First-principles data

r2SCAN predicts that Mg2Cu3Si (P63/mmc) has a real part ε1 of the complex permittivity for 633 nm light of 2.1 and an ε2 at 633 nm of 26.

r2SCAN+rVV10 shifted to the HSE06 gap predicts that K2AgRhBr6 (P-3m1) has a n(0) of 1.99, an electronic contribution to the dielectric constant of 3.96, a real refractive index (589 nm) of 2.11, a Δn(λ → ∞) of 0.005, a birefringence at a wavelength of 589 nm of 0.030 and a lowest photon energy with direct absorption coefficient α_dir ≥ 1 μm⁻¹ of 2.48 eV.

r2SCAN predicts that cotunnite-type barium hydride has an electron effective mass me* along the a direction of 0.56 m₀, an electron effective mass along [010] of 0.57 m₀ and an electron effective mass along c of 0.96 m₀.

r2SCAN+U predicts that KUO(PO₄) (C2/c) has an n-type DOS effective mass of 9.7 m₀, a 300 K effective density of conduction-band states NC of 7.6e+20 cm⁻³, an energy of the next same-spin conduction band above the lowest conduction band of 0.00 eV, a hole DOS mass mdh of 24 m₀, a Nv at 300 K of 3e+21 cm⁻³ and a separation of the two highest valence bands in the VBM spin channel of 0.10 eV.

r2SCAN predicts that CoNi₂Pt (I4̄m2) has an interband imaginary permittivity ε″ at 3 eV of 13 and an interband imaginary permittivity ε″ at 5 eV of 5.6.

r2SCAN gives KIr₄O₈ (I4/m) an interband imaginary permittivity ε″ at 0.5 eV of 1.3, an interband imaginary permittivity ε″ at 0.75 eV of 5.5, an interband imaginary permittivity ε″ at 1 eV of 6.5, an interband imaginary permittivity ε″ at 1.25 eV of 7.5, an interband imaginary permittivity ε″ at 1.5 eV of 10 and an interband imaginary permittivity ε″ at 2 eV of 3.9.

r2SCAN gives RaPbTeO₆ (P312) a nearest-neighbour bond length d(Te–O) of 1.94 Å, a nearest-neighbour bond length d(Pb–O) of 2.18 Å and a nearest-neighbour bond length d(Ra–O) of 2.79 Å.

r2SCAN gives Ca₂PbCuF₈ (P1̄) a cell volume per atom of 14.2 Å³/atom.

r2SCAN+rVV10 predicts that Sn₃As (Pmm2) has a hyperbolic window width of 0.00 eV and an average imaginary part of the interband relative permittivity (800–2500 nm) of 63.

r2SCAN predicts that La₂Au₃ZnIn₄ (P4̄m2) has a mean net atomic charge of La from Bader analysis of 1.61 e, a mean net atomic charge of Au from Bader analysis of -1.26 e, a mean net atomic charge of Zn from Bader analysis of -0.15 e and a mean net atomic charge of In from Bader analysis of 0.18 e.

r2SCAN+U gives BaCdNiF₆ (P3̄1c) an E_form of -2.97 eV atom⁻¹.

HSE06 gives Ra2CeUO6 (Fm-3m) a calculated E_gap of 2.67 eV.